DFT results

| Crystal | Space group | System | Theory | Remark | Result |
|---|---|---|---|---|---|
| FeNi(100) surface | #5 | 8.1 Å thick film | DFT-PBEsol | - | N(E) within ~0.2 eV of EF 0.903 states/eV per atom; spin polarization ratio near the Fermi energy -69.45 %; largest local spin magnetic moment μ_spin 2.777 Bohr magnetons |
| WGeSi | I4mm | (110) surface, 4.6 Å film | DFT-PBEsol | - | WF 4.56 eV |
| Hf | - | (11-20) film, about 10 Å thick | DFT-PBEsol | - | WF 3.23 eV |
| double perovskite Cs2AgSbCl6 | Fm-3m | - | PBE0@PBE | - | calculated band gap 3.07 eV |
| ordered NiGe0.5Si0.5(100) surface | #31 | 5.1 Å thick film | SevenNet-l3i5 (machine-learned potential) | - | E_surf 1.34 J/m² |
| hexagonal La2O3 | P-3m1 | neutral O vacancy (6-fold site), 30-atom cell, La-rich | DFT-PBEsol | - | defect formation enthalpy ΔHf 0.56 eV |
| Ta3CN2(010) surface | #44 | 9.0 Å thick film | DFT-PBE | doubtful: it includes the strain energy of another functional's geometry | E_surf 3.52 J/m² |
| Ge2C3Si3 | #156 | - | DFT-PBE | doubtful: the cell and its end members may not have kept one structure | energy of mixing ΔE_mix (reference states: Ge5Si3 and C5Si3, both in space group P3m1) 79.16 meV atom⁻¹ |